First-principles data

compound & space group & functional & static dielectric constant \\
\hline
SrCaHgF6 & Imm2 & r2SCAN+D3(BJ)-ATM & 8 \\